Simulation summary

When a Ga atom (bonded to 4 O; to 5 O without the defect; 2.34 Å from the defect) at an O vacancy holding one H (charge -1; as H on metal; the missing O was bonded to 2 In and 2 Ga; nearest metals In at 1.8 Å, Ga at 2.0 Å, In at 2.1 Å, Ga at 2.5 Å and Ga at 3.7 Å) in a-InGaO (In:Ga = 1:2) is calculated with HSE06 on r2SCAN geometries (remark: such values missed their lab check; a learned potential made the glass; metals trap two of the electrons, and in HSE06 such forms are almost never as stable as charge +1), the C_Q (e²qQ/h) of ⁷¹Ga is 22.2 MHz.

We ran LAK on r2SCAN geometries on a Ga atom (bonded to 5 O; 2.83 Å from the defect) at interstitial H (charge +1; as a hydroxyl; nearest metals Ga at 2.5 Å, Ga at 2.5 Å, Ga at 2.8 Å, Ga at 2.8 Å and In at 3.0 Å) in amorphous In-Ga-Zn oxide (In:Ga:Zn = 1:4:1) (remark: such values missed their lab check; a learned potential made the glass) and found that its C_Q (e²qQ/h) of ⁷¹Ga is 16.1 MHz.

When a Ga atom (bonded to 4 O; 3.71 Å from the defect) at an O vacancy (charge 0; the missing O was bonded to 3 Ga; nearest metals Ga at 1.3 Å, Ga at 1.8 Å, Ga at 2.9 Å, Zn at 3.4 Å and Ga at 3.5 Å) in a-GaZnO (Ga:Zn = 2:1) is calculated with LAK on r2SCAN geometries (remark: such values missed their lab check; a learned potential made the glass; includes a lasting rearrangement of the glass), the C_Q (e²qQ/h) of ⁷¹Ga is -16.1 MHz.

When a Ga atom (bonded to 4 O; 3.60 Å from the defect) at an O vacancy (charge 0; the missing O was bonded to 3 Ga; nearest metals Ga at 1.6 Å, Ga at 1.8 Å, Ga at 2.1 Å, Ga at 3.1 Å and Ga at 3.3 Å) in am-Ga₂O₃ is calculated with LAK on r2SCAN geometries (remark: such values missed their lab check; a learned potential made the glass), the C_Q (e²qQ/h) of ⁷¹Ga is 21.0 MHz.

We ran HSE06 on r2SCAN geometries on a Ga atom (bonded to 4 O; 3.21 Å from the defect) at an O vacancy with one H 4.1 Å away (charge +1; as H on metal; the missing O was bonded to 3 Ga; the metals nearest to the vacant site are Ga at 2.2 Å, Ga at 2.6 Å, Ga at 2.9 Å, Ga at 3.1 Å and Ga at 3.1 Å) in amorphous In-Ga oxide (In:Ga = 1:5) (remark: such values missed their lab check; a learned potential made the glass) and found that its C_Q (e²qQ/h) of ⁷¹Ga is 16.0 MHz.

When a Ga atom (bonded to 5 O; 3.08 Å from the defect) at interstitial H (charge -1; as H on metal; nearest metals Ga at 1.6 Å, Ga at 2.6 Å, Ga at 2.7 Å, Ga at 2.8 Å and Zn at 2.9 Å) in amorphous Ga-Zn oxide (Ga:Zn = 5:1) is calculated with DFT-r2SCAN (remark: such values missed their lab check; a learned potential made the glass; usually not the lowest form at this charge; the sign means little, as η is near 1), the C_Q (e²qQ/h) of ⁷¹Ga is 16.0 MHz and the quadrupole asymmetry parameter η is 1.

When a Ga atom (bonded to 4 O; 3.84 Å from the defect) at an O vacancy with one H 3.4 Å away (charge -1; as H on metal; the missing O was bonded to 2 In, 1 Ga and 1 Zn; the metals nearest to the vacant site are In at 1.5 Å, In at 1.8 Å, In at 2.6 Å, In at 2.8 Å and Ga at 3.4 Å) in a-InGaZnO (In:Ga:Zn = 2:3:1) is calculated with LAK on r2SCAN geometries (remark: such values missed their lab check; a learned potential made the glass; metals trap two of the electrons, and in HSE06 such forms are almost never as stable as charge +1), the C_Q (e²qQ/h) of ⁷¹Ga is 19.4 MHz.

We ran LAK on r2SCAN geometries on a Ga atom (bonded to 4 O; 3.23 Å from the defect) at interstitial H (charge -1; as a hydroxyl; nearest metals Ga at 2.5 Å, Zn at 2.6 Å, Zn at 2.8 Å, Zn at 2.8 Å and Ga at 3.1 Å) in a-GaZnO (Ga:Zn = 1:1) (remark: such values missed their lab check; a learned potential made the glass; metals trap two of the electrons; includes a lasting rearrangement of the glass) and found that its C_Q (e²qQ/h) of ⁷¹Ga is 16.0 MHz.

We ran DFT-r2SCAN on a Ga atom (bonded to 5 O at 1.79 to 2.27 Å) in a-InGaZnO (In:Ga:Zn = 1:3:6) (pristine, quenched model 5) (remark: such values missed their lab check; a learned potential made the glass; the sign means little, as η is near 1) and found that its C_Q (e²qQ/h) of ⁷¹Ga is 27.8 MHz and its quadrupole asymmetry parameter η is 0.92.